DFT results

At the PBE level, LiCuIn2F8 [C2/m] (remark: doubtful: it includes the strain energy of another functional's geometry) shows a ΔH_mix relative to CuInF4 (C2/m) and LiInF4 (C2/m) of 10.83 meV atom⁻¹.